First-principles data

- WTe7O24 (space group P-1): r2SCAN meta-GGA atomic volume 11.9 Å³ per atom
- LuTe$_{2}$ (space group C2/m): r2SCAN meta-GGA heat of formation -1.25 eV per atom
- Ir$_{3}$AlSi$_{3}$ (space group P4$_{1}$2$_{1}$2): r2SCAN meta-GGA atomic volume 15.0 Å³ per atom
- Mn2Al9C5N (space group P3m1): r2SCAN meta-GGA net magnetization 0.00 μ_B/atom
- HfTaCN (space group R-3m): r2SCAN meta-GGA heat of formation -1.20 eV per atom
- Cs2CdTiO4 (space group I-4): r2SCAN meta-GGA heat of formation -2.25 eV per atom
- Hf$_{4}$Pd$_{5}$Sn$_{4}$ (space group P$\bar{4}$3m): r2SCAN meta-GGA elastic shear modulus 48 GPa, E 128 GPa
- Be$_{3}$CoS$_{4}$ (space group I$\bar{4}$2m), temperature: 300: r2SCAN meta-GGA fractional four-phonon contribution to the inverse lifetime of heat-carrying phonons at 300 K from Boltzmann transport theory at the r2SCAN level 4.7 %, phonon MFP at 50% of cumulative κ$_{L}$ at 300 K from the Boltzmann transport equation with r2SCAN 215.4 nm
- Ho2Pt (space group Pnma): r2SCAN meta-GGA atomic volume 24.2 Å³ per atom
- Gd3LuGe4O14 (space group R-3m): HSE06, on the structure from r²SCAN high-frequency dielectric constant ε$_{∞}$ 4.02
- CuBeO$_{2}$ (space group P4$_{2}$/mmc), temperature: 300: HSE06 hybrid DFT proportion of heat-carrying phonon scattering due to 4-phonon interactions at 300 K (Peierls-Boltzmann equation, HSE06 hybrid functional) 3.5 %, phonon mean free path at which the normalized cumulative κ$_{L}$ reaches 0.5 (BTE with HSE06, T = 300 K) 68.9 nm, Δκ$_{L}$/κ$_{L}$ from natural to isotopically pure composition (HSE06, 300 K) 5.0 %
- Ag$_{2}$CdGeS$_{4}$ (space group Pna2$_{1}$): r2SCAN meta-GGA B$_{0}$ 59 GPa
- Sr$_{2}$BeAl (space group R3m), spin-orbit: if heavy: phonons alone in r²SCAN, at 300 K (remark: relaxed again to a volume 9% larger than its try's) phonon-limited electrical resistivity at 300 K (r2SCAN, including any spin-orbit correction) 41.86 μΩ-cm, r2SCAN electron mean free path at 300 K, including any spin-orbit correction 4.9 nm
- TiV$_{2}$O$_{7}$ (space group C2/c): r²SCAN+U heat of formation -2.59 eV per atom
- NaSr$_{2}$Ta$_{3}$O$_{9}$ (space group P$\bar{3}$c1): r2SCAN meta-GGA reflectance difference between polarizations at 633 nm 3 points, avg. imaginary dielectric constant from band-to-band transitions (800–2500 nm) 0.6, average 700–1350 nm optical absorption per particle volume for a small spherical nanoparticle in water 55.8 μm² per μm³, average 400–700 nm optical absorption per particle volume for a small spherical nanoparticle in water 5.1 μm² per μm³
- RbBa$_{3}$Ca$_{12}$Nb$_{16}$O$_{48}$ (space group Pm): r2SCAN meta-GGA reflectance difference between polarizations at 633 nm 27 points, redness minus yellowness (a* − b*) 41
- CsGaSnTe4 (space group P4/n), temperature: 300: Boltzmann equation in the hybrid HSE06 (remark: relaxed again into space group P4/nbm, with a volume 13% larger than its try's) average lattice thermal conductivity at 300 K from the Boltzmann transport equation (HSE06) 0.67 W m⁻¹ K⁻¹, lowest directional lattice thermal conductivity at 300 K from the Boltzmann transport equation with HSE06 0.21 W m⁻¹ K⁻¹, max-to-min anisotropy ratio of the phonon thermal conductivity at 300 K from HSE06 BTE calculations 7.37, mean relative phonon linewidth at 300 K (BTE, HSE06) 5.37 %, coherence (tunnelling) conductivity normalised to total κ$_{L}$ at 300 K (HSE06 + BTE) 12.45 %
- K$_{2}$BaMo$_{2}$O$_{8}$ (01$\bar{1}$2) surface (space group R$\bar{3}$m): r²SCAN+rVV10 surface energy per unit area 0.52 J m-2
- Na$_{4}$CdP$_{2}$ (space group C2): G0W0 with spin-orbit coupling computed bandgap energy 1.48 eV
- GaHfNI (space group Cmcm): r²SCAN+rVV10 computed bandgap energy 0.00 eV
- thiogallate-type CdAl$_{2}$S$_{4}$: r²SCAN+rVV10 interband spacing to the next-higher band at the electron band edge 0.46 eV, minimum energy spacing between the highest and second-highest valence bands near the band edge 0.01 eV, m$_{h}$* along the lightest direction 2.74 m_e, maximum eigenvalue of the hole effective-mass tensor 2.81 m_e, energy separation between the VBM and the opposite-spin valence band edge 0.00 eV, splitting between the top two valence bands at the VBM 0.31 eV
- Pb$_{2}$MoO$_{4}$ (space group P2$_{1}$/c), temperature: 300, mass of: Pb, mass: 69.0: Boltzmann equation in r²SCAN+U, with Pb's mass set to 69 mean relative phonon linewidth at 300 K (BTE, r2SCAN+U, one element's mass changed) 2.64 %, coherence fraction κ$_{C}$/κ$_{L}$ at 300 K (r2SCAN+U, BTE, one element's mass changed) 8.35 %, τ$_{4ph}$⁻¹/τ$_{tot}$⁻¹ of heat-carrying modes (300 K, BTE, r²SCAN+U, modified mass for one element) 13.4 %, κ-weighted median phonon MFP at 300 K with mass substitution on one element (Boltzmann transport, r2SCAN with Hubbard U) 57.9 nm
- HfTi$_{3}$O$_{8}$ (space group P$\bar{4}$m2), temperature: 300: r²SCAN+U lattice thermal conductivity along the c axis at 300 K (BTE, r2SCAN+U) 1.60 W m⁻¹ K⁻¹
- PbReO$_{4}$F (space group P$\bar{1}$): r²SCAN+rVV10 density 7.09 g/cm3, E$_{compound}$ − E$_{competing}$ phases 35 meV atom⁻¹, E$_{coh}$ 5.24 eV per atom
- BaSn$_{5}$S$_{6}$ (space group P2$_{1}$), temperature: 600, bands: hse06, carriers: holes, doping: 19: r²SCAN's bands fitted to HSE06's (with spin-orbit coupling) electronic band gap used (HSE06 hybrid functional, spin-orbit effects included) 1.69 eV
- Mo$_{4}$N$_{3}$H (space group P6$_{3}$/mmc): DFT (PBEsol) B$_{0}$ 351 GPa
- Li$_{3}$Ti$_{4}$NbO$_{12}$ (space group R3): HSE06 hybrid DFT computed bandgap energy 4.41 eV
- Na$_{2}$SnNb$_{3}$O$_{9}$ (space group P3c1): r2SCAN meta-GGA current spin polarisation (positive for majority spin) 0.00 %, minimum plasma frequency over all directions 2.83 eV, largest principal plasma frequency 2.98 eV, ρ × λ 26.7 10⁻¹⁶ Ω m², ρλ along the best axis 25.7 10⁻¹⁶ Ω m², ρ × λ (worst-case axis) 29.0 10⁻¹⁶ Ω m²
- MnGa$_{3}$O$_{6}$ (space group P1): r²SCAN+U atomic volume 9.8 Å³ per atom
- Cu$_{2}$Ta$_{4}$O$_{11}$ (01$\bar{1}$2) surface (space group R$\bar{3}$c): r²SCAN+U surface energy per unit area 0.83 J m-2
- Fe$_{6}$GeTe$_{4}$Se$_{4}$ (space group C222): r2SCAN meta-GGA density 5.29 g/cm3, E$_{compound}$ − E$_{competing}$ phases 16 meV atom⁻¹, E$_{coh}$ 3.65 eV per atom
- Y3GaTe6 (space group Cmc21), (221) surface: r2SCAN meta-GGA surface energy per unit area 0.38 J m-2